DFT results

crystal  symmetry  system  method  phonon thermal conductivity along the c axis at 300 K from r2SCAN Boltzmann transport calculations [W/m-K]
Tl2CuCdScTe4  R3m  temperature: 300  r2SCAN  0.27